Formula  Space group  Case  Theory  Remark  E$_{vac}$ − E$_{F}$ [eV]  observed
MoReS$_{2}$Te$_{2}$  Cm  2D form, 2 layers  vdW-DF-cx  doubtful  3.84  -
(0 0 1) rock-salt lanthanum antimonide surface  Fm$\bar{3}$m  16.4 Å film  DFT-PBEsol  -  3.90  -
(0 0 1) ordered NiGe$_{0.5}$Si$_{0.5}$ surface  P2$_{1}$  9.2 Å film  r²SCAN+rVV10  -  4.70  -
(0 1 0) FeB-type YNi surface  -  4.1 Å film  DFT-PBE  doubtful  3.14  -
ordered PtGe$_{0.5}$Si$_{0.5}$  -  thin (100)-oriented layer, about 7 Å thick (on the ordered crystal's own axes), with Sn for the outermost Ge  DFT (LDA)  -  4.93  -
WN (tungsten mononitride)  P6$_{3}$mc  (10$\bar{1}$0) face, 5.0 Å film  r²SCAN+SOC  -  4.96  WN (phase not stated): work function = 5 eV
MnSSe  P2/m  sheet, 1 layer  rev-vdW-DF2  -  5.51  -
In (indium)  I4/mmm  (1 0 0) face, 16.8 Å film  DFT-PBEsol  -  3.91  In (tetragonal, In type, I4/mmm): work function = 4.08 eV
NbC (niobium carbide)  F$\bar{4}$3m  (1 1 0) face, 8.5 Å film  DFT-r2SCAN  -  3.96  NbC (Fm-3m): work function = 3.8 eV
Ta$_{3}$VSe$_{8}$  C2/m  2D form, 2 layers  DFT-r2SCAN  -  4.99  -
(11$\bar{2}$0) ordered W$_{0.5}$Mo$_{0.5}$B$_{2}$ surface  R3m  6.0 Å film  DFT-PBEsol  -  4.92  -
Co  Fm-3m  (110) surface, 6.2 Å film  DFT (LDA)  -  4.90  Co (fcc, Fm-3m): work function = 5 eV
(0001) Zr$_{3}$N$_{2}$ surface  R$\bar{3}$c  7.9 Å film  DFT (LDA)  -  4.74  -
(1 0 0) PdNiInSb surface  Pmn2$_{1}$  5.5 Å film  DFT-PBEsol  -  4.27  -
ordered AlTe$_{0.5}$Se$_{0.125}$S$_{0.375}$  -  neutral point defect V$_{Al}$ (site 3 of 4) in a sheet, 32-atom cell  DFT-r2SCAN  doubtful  5.01  -
PdNi  R-3m  (10-11) surface, 4.6 Å film  DFT-PBE  -  4.98  -